| Crystal | Symmetry | System | Theory | Result |
|---|---|---|---|---|
| tetragonal MgHgZn₂S₄ | I-42m | - | HSE | calculated smallest direct gap 2.678 eV |
| CoTeI | Pmmn | at 3 GPa | LDA | density of states within about 0.2 eV of the Fermi level 0.606 states/eV per atom |